DFT results

## gas-phase ion-pair formation e⁻ + HfF4(NCMe) → HfF4⁻ + MeCN⁺ + e⁻, NCMe: acetonitrile
B2GP-PLYP-D3(BJ)//ωB97X-D3(BJ) results
remark: not checked against measurements
thermodynamic threshold (T = 0 K): 12.53 eV

## gas-phase dissociative electron attachment e⁻ + Ru(C2Me2)(CO)4 → Ru(C2Me2)(CO)3⁻ + CO, C2Me2: 2-butyne
PBE0-D3(BJ)//ωB97X-D3(BJ) results
remark: not checked against measurements
thermodynamic threshold (T = 0 K): -0.34 eV

## dissociative electron capture by FeCl yielding Fe⁻ + Cl in the gas phase
B2GP-PLYP-D3(BJ)//ωB97X-D3(BJ) results
remark: not checked against measurements; a ground state's spin is unsure
thermodynamic threshold (T = 0 K): 3.33 eV

## gas-phase electron-impact dissociative ionization e + MgF(OH) → MgF⁺ + OH + 2e
r2SCAN-D4//ωB97X-D3(BJ) results
remark: not checked against measurements
thermodynamic threshold (T = 0 K): 12.33 eV

## the gas-phase dissociative electron attachment e⁻ + MoCl4(OH) → MoCl3(OH) + Cl⁻
B2GP-PLYP-D3(BJ)//ωB97X-D3(BJ) results
remark: not checked against measurements
thermodynamic threshold (T = 0 K): -1.16 eV

## gas-phase dissociative ionization e⁻ + GaF3(thf) → GaF3⁺ + THF + 2 e⁻, thf: tetrahydrofuran
r2SCAN-D4//ωB97X-D3(BJ) results
remark: not checked against measurements
thermodynamic threshold (T = 0 K): 14.93 eV

## the gas-phase dissociative electron attachment e⁻ + GaCl(NEtMe) → GaCl + NEtMe⁻
CCSD(T)//ωB97X-D3(BJ) results
remark: not checked against measurements
thermodynamic threshold (T = 0 K): 0.27 eV

## dissociation of an isolated OsOF4 molecule into OsOF3 and F⁻ upon capture of a free electron
ωB97M-V//ωB97X-D3(BJ) results
remark: not checked against measurements
thermodynamic threshold (T = 0 K): 0.32 eV

## dissociation of an isolated RuI(CO)4 molecule into Ru(CO)4 and I⁻ upon capture of a free electron
r2SCAN-D4//ωB97X-D3(BJ) results
remark: not checked against measurements
thermodynamic threshold (T = 0 K): -1.02 eV

## the gas-phase dissociative ionization e⁻ + TiCl2I → TiCl2 + I⁺ + 2 e⁻
PBE0-D3(BJ)//ωB97X-D3(BJ) results
remark: not checked against measurements; includes a large, rough spin-orbit shift
thermodynamic threshold (T = 0 K): 13.40 eV

## production of NSi2H6⁻ plus InCl2 by dissociative attachment of a free electron to vapor-phase InCl2(NSi2H6)
PBE0-D3(BJ)//ωB97X-D3(BJ) results
remark: not checked against measurements
thermodynamic threshold (T = 0 K): 0.19 eV

## dissociative ionization of gaseous PtCl4 into PtCl3 + Cl⁺ + 2 e⁻ by electron impact
PBE0-D3(BJ)//ωB97X-D3(BJ) results
remark: not checked against measurements
thermodynamic threshold (T = 0 K): 14.92 eV

## gas-phase dissociative ionization e⁻ + SiMe2(OH)2 → SiMe2(OH)⁺ + OH + 2 e⁻
B2GP-PLYP-D3(BJ)//ωB97X-D3(BJ) results
remark: not checked against measurements
thermodynamic threshold (T = 0 K): 11.81 eV

## the gas-phase ion-pair formation e⁻ + ZrO → Zr⁺ + O⁻ + e⁻
r2SCAN-D4//ωB97X-D3(BJ) results
remark: not checked against measurements; a ground state's spin is unsure; an atom's spin-orbit lowering may be too small
thermodynamic threshold (T = 0 K): 12.82 eV

## production of OH⁻ plus ZrF(OH) by dissociative attachment of a free electron to vapor-phase ZrF(OH)2
ωB97M-V//ωB97X-D3(BJ) results
remark: not checked against measurements; a ground state's spin is unsure
thermodynamic threshold (T = 0 K): 4.05 eV

## gas-phase dissociative electron attachment e⁻ + GeF4(NCMe) → GeF3(NCMe)⁻ (as loosely held pieces) + F, NCMe: acetonitrile
ωB97M-V//ωB97X-D3(BJ) results
remark: not checked against measurements
thermodynamic threshold (T = 0 K): 1.05 eV

## dissociative (e,2e) reaction of gas-phase CdF leading to F⁺ and atomic Cd
B2GP-PLYP-D3(BJ)//ωB97X-D3(BJ) results
remark: not checked against measurements
thermodynamic threshold (T = 0 K): 19.83 eV

## gas-phase dissociative ionization e⁻ + InH2(OSiMe3) → InH(OSiMe3) + H⁺ + 2 e⁻
B2GP-PLYP-D3(BJ)//ωB97X-D3(BJ) results
remark: not checked against measurements
thermodynamic threshold (T = 0 K): 16.40 eV

## the gas-phase dissociative ionization e⁻ + AlCl(NH2)2 → Al(NH2)2 + Cl⁺ + 2 e⁻
ωB97M-V//ωB97X-D3(BJ) results
remark: not checked against measurements
thermodynamic threshold (T = 0 K): 18.35 eV

## e + NbH → Nb+ + H- + e (ion-pair production, gas phase)
r2SCAN-D4//ωB97X-D3(BJ) results
remark: not checked against measurements; an atom's spin-orbit lowering may be too small
thermodynamic threshold (T = 0 K): 9.00 eV

## gas-phase dissociative ionization e⁻ + FeCpH → FeCp⁺ + H + 2 e⁻
ωB97M-V//ωB97X-D3(BJ) results
remark: not checked against measurements
thermodynamic threshold (T = 0 K): 9.77 eV

## gas-phase ion-pair formation e⁻ + Si(OEt) → Si⁻ + OEt⁺ (rearranged) + e⁻
ωB97M-V//ωB97X-D3(BJ) results
remark: not checked against measurements
thermodynamic threshold (T = 0 K): 9.53 eV

## gas-phase electron-impact dissociative ionization GeCl3(OAc) + e⁻ → OAc⁺ (rearranged) + GeCl3 + 2e⁻
B2GP-PLYP-D3(BJ)//ωB97X-D3(BJ) results
remark: not checked against measurements
thermodynamic threshold (T = 0 K): 11.41 eV

## dissociation of an isolated NbH5 molecule into NbH4 and H⁻ upon capture of a free electron
PBE0-D3(BJ)//ωB97X-D3(BJ) results
remark: not checked against measurements
thermodynamic threshold (T = 0 K): 1.69 eV